Simulation summary

non-crystalline In–Ga–Zn oxide with [In]:[Ga]:[Zn] = 5:1:6, O atom (bonded to 2 In and 1 Zn at 1.95 to 2.11 Å), quenched sample no. 6, free of defects / r2SCAN with semicore states (remark: such values missed their lab check; a learned potential made the glass) / electric quadrupole coupling constant C_Q of the O-17 nucleus -5.06 MHz
H-covered InN(0001)-2×2 with N adatoms, reaction Ga(CH3)3(g) + H* → Ga(CH3)2* + CH4(g) (exchange with a surface group; the molecule's C atom bonds to the surface group's H atom, and the rest of the molecule stays on the surface) at a surface N adatom, 1.30 nm² cell / r2SCAN+rVV10 / zero-point vibrational energy correction to E_a, relative to an intermediate -0.15 eV / zero-point vibrational contribution to the energy of the activated complex, relative to the separated reactants -0.09 eV / ZPE contribution to the adsorption energy of the precursor state before reaction 0.03 eV / ΔE_ZPE of the overall reaction, from separated reactants to separated products 0.00 eV
RuO2 (space group P42/mnm), rutile-type structure, in tension along [100], other stresses relaxed / RPBE (remark: not checked against measurements; in r2SCAN an instability sets in before the peak) / nominal tensile strain at the stress maximum 25 %
substrate-free Hf0.5Zr0.5O2 film 6 cation layers thick, cut parallel to the (001) plane of the tetragonal P42/nmc crystal, Miller indices referred to a 3.6 × 3.6 × 5.2 Å cell, alternating Hf and Zr planes, 2 O each replaced by 2 F per surface per 26 Å² cell / one-shot HSE06 on r2SCAN+rVV10 orbitals and geometries (remark: not checked against measurements; it may have no barrier to the lower form; only metastable) / γ_surf (mean of both faces, relative to the crystal and free HF and H2O at 0 K) -0.83 J m⁻² / ΔE vs. bulk m-phase (P21/c) and free HF and H2O at 0 K -96.1 meV per cation
α-cristobalite SiO2(101) surface with 4.9 single silanol groups per nm², band of the O-H stretch of weakly hydrogen-bonded OH bonded to Si (the higher in wavenumber of 2 such; 2 modes per cell) at the reacting site before the step O-H* + SiMe3(NEt2) → O-SiMe2(NEt2)* + CH4, cell area 1.6 nm² / rev-vdW-DF2 / mean length of the bonds involved in the stretch 0.976 Å
clean Rh(111) surface after uptake of 5.4 N atoms/nm², reaction N(g) → N(surface), 0.75 nm² surface cell / RPBE//r2SCAN+rVV10 (remark: r2SCAN+rVV10 missed its lab check; r2SCAN+rVV10's magnetism here may be an artefact) / ΔE_r averaged over coverage from 0 to this value -4.96 eV
4H-silicon carbide (space group P63mc), C–Si defect pair (C_Si–Si_C), 4H polytype, charge +1, spin 1/2, on the hexagonal site of C and the quasi-cubic site of Si, about Cs symmetry, nucleus: Si with 3 C at 1.85 to 1.87 Å and 1 Si at 2.26 Å, 2.26 Å from the atom with the most spin, mean of 2 alike / HSE06 (remark: the isotropic part lacks core polarization) / isotropic ²⁹Si hyperfine parameter A_iso -7.00 MHz / ²⁹Si anisotropic HFCC A_aniso (A∥ = A_iso + 2A_aniso) -17.1 MHz
amorphous Ga-Zn oxide (Ga:Zn = 1:5), O atom (neighbours Zn at 1.93 Å (which has 4 O), Zn at 1.94 Å (4 O), Zn at 1.95 Å (4 O), Zn at 1.97 Å (4 O)), defect-free, quenched sample 7 / r2SCAN (remark: not checked against measurements; a learned potential made the glass) / initial-state O 1s core-level shift (CLS) from the mean O binding energy in the defect-free film -0.09 eV